DFT results

prereaction complex for the ligand exchange RhF₆(g) + Zn(C₂H₅)₂(g) → Rh(C₂H₅)F₅(g) + Zn(C₂H₅)F(g), total spin 3/2; ωB97X-D3(BJ); Zn-F distance (bond that the reaction forms): 1.93 Å; Zn-F Mayer bond order (bond that the reaction forms): 0.45